formula; space group; case; functional; remark; result
α-aluminum(III) oxide; -; Mn(Al), charge state +1, 3 unpaired electrons, free-carrier scattering neglected, defect concentration 1 × 10²⁰ cm⁻³; PBEsol (partly with r2SCAN force constants) + T-matrix and Boltzmann transport; "the same calculation in r2SCAN missed its lab check on dopants that give free carriers; the defect's scattering is probably a little low; leaves out scattering by the defect's spin or reorientation"; "mean phonon-defect scattering rate from the force-constant change alone (2 THz) 0.070 ns⁻¹; mean phonon-defect scattering rate from the force-constant change alone (3 THz) 0.41 ns⁻¹; mean phonon-defect scattering rate from the force-constant change alone (4 THz) 1.4 ns⁻¹; mean phonon-defect scattering rate from the force-constant change alone (6 THz) 9.4 ns⁻¹; mean phonon-defect scattering rate from the force-constant change alone (8 THz) 24 ns⁻¹; mean phonon-defect scattering rate from the force-constant change alone (12 THz) 65 ns⁻¹"
zinc-blende InP; F-43m; H on P's site, neutral, H relaxed off the site, like an interstitial beside a vacancy, 1e20 defects/cm³; PBEsol (partly with r2SCAN force constants) + T-matrix and Boltzmann transport; the same calculation in r2SCAN missed its lab check; "mean phonon-defect scattering rate from the force-constant change alone (0.5 THz) 0.20 ns⁻¹; mean phonon-defect scattering rate from the force-constant change alone (1 THz) 8.4 ns⁻¹; mean phonon-defect scattering rate from the force-constant change alone (1.5 THz) 64 ns⁻¹; mean phonon-defect scattering rate from the force-constant change alone (2 THz) 69 ns⁻¹; mean phonon-defect scattering rate from the force-constant change alone (3 THz) 270 ns⁻¹"
4H-carborundum; #186; Mn(Si), quasicubic silicon position in the 4H lattice, net charge -2, 5 unpaired e⁻, defect conc. 1 x 10^20 cm^-3, free-carrier scattering not included; PBEsol (partly with r2SCAN force constants) + T-matrix and Boltzmann transport; "the same calculation in r2SCAN missed its lab check on dopants that give free carriers; the defect's scattering is probably a little low; leaves out scattering by the defect's spin or reorientation"; "mean phonon-defect scattering rate from the force-constant change alone (2 THz) 0.13 ns⁻¹; mean phonon-defect scattering rate from the force-constant change alone (3 THz) 0.71 ns⁻¹; mean phonon-defect scattering rate from the force-constant change alone (4 THz) 2.6 ns⁻¹; mean phonon-defect scattering rate from the force-constant change alone (6 THz) 38 ns⁻¹; mean phonon-defect scattering rate from the force-constant change alone (8 THz) 130 ns⁻¹; mean phonon-defect scattering rate from the force-constant change alone (12 THz) 90 ns⁻¹"
wurtzite AlN; P63mc; C on N's site, charge -1, no free-carrier scattering, 1e20 defects/cm³; PBEsol (partly with r2SCAN force constants) + T-matrix and Boltzmann transport; "the same calculation in r2SCAN missed its lab check on dopants that give free carriers; the defect's scattering is probably a little low; the change in the bonds probably reaches beyond the atoms calculated"; "mean phonon-defect scattering rate from the force-constant change alone (2 THz) 0.067 ns⁻¹; mean phonon-defect scattering rate from the force-constant change alone (3 THz) 0.43 ns⁻¹; mean phonon-defect scattering rate from the force-constant change alone (4 THz) 1.6 ns⁻¹; mean phonon-defect scattering rate from the force-constant change alone (6 THz) 22 ns⁻¹; mean phonon-defect scattering rate from the force-constant change alone (8 THz) 22 ns⁻¹; mean phonon-defect scattering rate from the force-constant change alone (12 THz) 12 ns⁻¹"
beta-gallium sesquioxide; -; N(O), O site (CN = 3, 2 tetrahedral Ga neighbors), Q = -1, w/o free-carrier scattering, defect conc. 1E20/cm3; r2SCAN + T-matrix and Boltzmann transport; "this method missed its lab check on dopants that give free carriers; the defect's scattering is probably a little low; the longest shear waves are probably too slow"; mean phonon-defect scattering rate from the force-constant change alone (1 THz) 0.038 ns⁻¹
zinc-blende GaAs; F-43m; N on As's site, neutral, 1e20 defects/cm³; PBEsol (partly with r2SCAN force constants) + T-matrix and Boltzmann transport; the same calculation in r2SCAN missed its lab check; "mean phonon-defect scattering rate from the force-constant change alone (0.5 THz) 0.0020 ns⁻¹; mean phonon-defect scattering rate from the force-constant change alone (1 THz) 0.11 ns⁻¹; mean phonon-defect scattering rate from the force-constant change alone (1.5 THz) 2.0 ns⁻¹; mean phonon-defect scattering rate from the force-constant change alone (2 THz) 18 ns⁻¹; mean phonon-defect scattering rate from the force-constant change alone (3 THz) 69 ns⁻¹; mean phonon-defect scattering rate from the force-constant change alone (4 THz) 4.1 ns⁻¹"
elemental silicon (Si); -; Cu(i), 1E20 defects/cc, defect charge +1, free-carrier scattering off; HSE06 (partly with r2SCAN force constants) + T-matrix and Boltzmann transport; the same calculation in r2SCAN missed its lab check on dopants that give free carriers; "mean phonon-defect scattering rate from the force-constant change alone (1 THz) 0.011 ns⁻¹; mean phonon-defect scattering rate from the force-constant change alone (1.5 THz) 0.065 ns⁻¹; mean phonon-defect scattering rate from the force-constant change alone (2 THz) 0.26 ns⁻¹; mean phonon-defect scattering rate from the force-constant change alone (3 THz) 7.2 ns⁻¹; mean phonon-defect scattering rate from the force-constant change alone (4 THz) 50 ns⁻¹; mean phonon-defect scattering rate from the force-constant change alone (6 THz) 22 ns⁻¹"
cubic diamond (carbon); -; F(C), 1E20 defects/cc, defect charge +1, free-carrier scattering off; PBEsol (partly with r2SCAN force constants) + T-matrix and Boltzmann transport; "the same calculation in r2SCAN missed its lab check on dopants that give free carriers; from a small supercell, whose images affect the defect strongly"; "mean phonon-defect scattering rate from the force-constant change alone (4 THz) 0.58 ns⁻¹; mean phonon-defect scattering rate from the force-constant change alone (6 THz) 5.0 ns⁻¹; mean phonon-defect scattering rate from the force-constant change alone (8 THz) 170 ns⁻¹; mean phonon-defect scattering rate from the force-constant change alone (12 THz) 120 ns⁻¹; mean phonon-defect scattering rate from the force-constant change alone (16 THz) 110 ns⁻¹; mean phonon-defect scattering rate from the force-constant change alone (24 THz) 95 ns⁻¹"